Computed values

compound; symmetry; system; functional; surface energy [J/m²]
Cu2GaP3S3Si2Zn; P3_1, #144; (0001) surface plane; r2SCAN+rVV10; 0.9
KNa5O6; Amm2, #38; (001) surface plane; r2SCAN; 0.6
Cu2GdMnNi2; Imm2, #44; (011) surface plane; r2SCAN; 1.6
B6BeC; C2/m, #12; (10-1) surface plane; r2SCAN; 2.8
RaPbF6; Cmme; (311) surface; r2SCAN; 0.4
BiO6ScSr2; P2_1/c, #14; (11-2) surface plane; r2SCAN; 1.2
monoclinic BaBiO3; C2/m, #12; (10-3) surface plane; r2SCAN; 0.6
AgCl; P6_3/mmc, #194; (11-24) surface plane; r2SCAN; 0.2
Gd2Ir3Zn; R-3m, #166; (11-23) surface plane; r2SCAN; 1.7
CRu3Tc2; P-6m2, #187; (10-12) surface plane; r2SCAN; 3.2
Lu3B3N; P-3m1; (0001) surface; r2SCAN; 1.4
As6CoOs2; P-1, #2; (110) surface plane, non-spin-polarized; r2SCAN; 1.5